LaRh₂SbP [P4/nmm, No. 129] | DFT-r2SCAN | σ_abs/V for a small spherical nanoparticle in water at λ = 400–700 nm: 16 μm²/μm³ | σ_abs/V for a small spherical nanoparticle in water at λ = 700–1350 nm: 6.3 μm²/μm³
ZrSnSi₂O₇ [C2, No. 5] | DFT-r2SCAN | elastic stiffness constant C46: 27.5 GPa
C₁₂H₁₆Cl₄CuN₂ [C2/c, No. 15] | r²SCAN+rVV10 | shortest N–H bond length: 1.03 Å | shortest H–C bond length: 1.08 Å | shortest N–C bond length: 1.34 Å | shortest Cu–Cl bond length: 2.24 Å
rubidium magnesium chromium chloride RbMgCrCl₆ [P312, No. 149] | DFT-HSE06 | theoretical band gap Eg: 4.17 eV
intermetallic HoMn₁₂ [I4̄m2, No. 119] | DFT-r2SCAN | mean Ho Bader volume: 17.0 Å3 | mean Mn Bader volume: 15.7 Å3
Sm2Ru5Ga9 [I4/mmm] | DFT-r2SCAN | average Sm Bader charge: 1.45 e | average Ru Bader charge: -0.72 e | average Ga Bader charge: 0.07 e
Fe₂O(CO₃)₂ [P321, No. 150] | r²SCAN+U | E_above_hull: 72 meV per atom | volumetric mass density: 2.09 g/cm³
intermetallic Sr₂MgPt₄Al₃ [P4̄m2, No. 115] | DFT-r2SCAN | Drude plasma energy ħΩ_p: 4.78 eV | √⟨v_F²⟩: 6.75 ×10⁵ m/s | ρλ: 14.9 ×10⁻¹⁶ Ω m² | ħω_p,min: 4.02 eV | highest plasma frequency ωp in any direction: 5.12 eV | ρλ along the most favorable axis: 12.6 ×10⁻¹⁶ Ω m²